{"compound": "monoclinic Ce3Pr2NdN6", "space_group": "No. 12", "method": "r2SCAN", "Bader partial charge averaged over Ce sites [e]": 1.84, "Bader partial charge averaged over Pr sites [e]": 1.73, "Bader partial charge averaged over Nd sites [e]": 1.74, "Bader partial charge averaged over N sites [e]": -1.79}
{"compound": "monoclinic Y2Ag3SnS6", "space_group": "No. 12", "method": "r2SCAN", "ħω_p (intraband, unscreened) [eV]": 1.93, "smallest eigenvalue of the unscreened plasma frequency tensor [eV]": 1.23, "position of the lowest plasmon resonance [eV]": 0.65, "onset of interband transitions [eV]": 0.81, "photon-energy span of the clear window above the plasmon [eV]": 0.16, "fraction of incident sunlight absorbed by an opaque specimen [%]": 73}
{"compound": "tetragonal Ga2SiSe", "space_group": "No. 122", "method": "r2SCAN", "stiffness coefficient c11 [GPa]": 97.9, "stiffness coefficient c12 [GPa]": 48.7, "stiffness coefficient c13 [GPa]": 44.8, "stiffness coefficient c33 [GPa]": 102, "stiffness coefficient c44 [GPa]": 47.3, "stiffness coefficient c66 [GPa]": 50.2}
{"compound": "tetragonal FePd15Sn4", "space_group": "No. 123", "method": "r²SCAN + spin-orbit coupling", "magnetocrystalline anisotropy constant [MJ/m³]": -0.21, "magnetic anisotropy ΔE [meV per magnetic atom]": -0.41, "μ₀M_spin [T]": 0.18}
{"compound": "cubic Rb3SbSe3", "space_group": "No. 198", "method": "r²SCAN+rVV10", "Sb–Se nearest-neighbor distance [Å]": 2.58, "Rb–Se nearest-neighbor distance [Å]": 3.37}
{"compound": "monoclinic La6CoIn", "space_group": "No. 12", "method": "r2SCAN", "volume-specific absorption cross-section σ_abs/V of a small sphere in H₂O (400–700 nm) [μm²/μm³]": 18, "volume-specific absorption cross-section σ_abs/V of a small sphere in H₂O (700–1350 nm) [μm²/μm³]": 4.6}
{"compound": "rhombohedral BiAsTeSe2", "space_group": "No. 160", "method": "r²SCAN+rVV10", "VB1–VB2 splitting [eV]": 1.04}
{"compound": "rhombohedral RbIr(PO4)2", "space_group": "No. 148", "method": "r2SCAN", "Bader partial charge averaged over Rb sites [e]": 0.92, "Bader partial charge averaged over Ir sites [e]": 2.21, "Bader partial charge averaged over P sites [e]": 3.86, "Bader partial charge averaged over O sites [e]": -1.36}
{"compound": "triclinic ScMn11B", "space_group": "No. 1", "method": "r2SCAN", "free-carrier plasma frequency [eV]": 0.94, "rms band velocity at the Fermi level [×10⁵ m/s]": 0.92, "bulk resistivity × electron mean free path [×10⁻¹⁶ Ω m²]": 55.3, "minimum plasma energy ħω_p [eV]": 0.83, "maximum Drude plasma frequency [eV]": 1.03, "resistivity–mean free path product along the best axis [×10⁻¹⁶ Ω m²]": 47.3}
{"compound": "monoclinic RbHBrF", "space_group": "No. 8", "method": "r²SCAN+rVV10", "Bader partial charge averaged over Rb sites [e]": 0.88, "Bader partial charge averaged over H sites [e]": 0.68, "Bader partial charge averaged over Br sites [e]": -0.76, "Bader partial charge averaged over F sites [e]": -0.79}
{"compound": "tetragonal Ca2ZnGa", "space_group": "No. 123", "method": "r2SCAN", "volume-specific absorption cross-section σ_abs/V of a small sphere in H₂O (400–700 nm) [μm²/μm³]": 28, "volume-specific absorption cross-section σ_abs/V of a small sphere in H₂O (700–1350 nm) [μm²/μm³]": 5.6}
{"compound": "PbIn2I8", "space_group": "C2/m", "method": "r²SCAN+rVV10", "volume [Å³ per atom]": 44.1}